* intermetallic Mg2Y3Ag (space group P4/mmm, no. 123), lattice parameters set to Mg2Sc3Ag values: DFT-r2SCAN N(E) within ~0.2 eV of EF 0.725 states/eV per atom, Drude ħω_p (rms average over x, y and z) 3.352 eV, ωp (basal plane) 3.566 eV, intraband plasma energy for polarisation parallel to the c axis 2.874 eV, ρ × λ (directional average) 17.44 10⁻¹⁶ Ω m², ρλ figure of merit for basal-plane transport 15.08 10⁻¹⁶ Ω m²
* LiLa2O3H (space group Immm): DFT-HSE06 heat of formation -2.65 eV per atom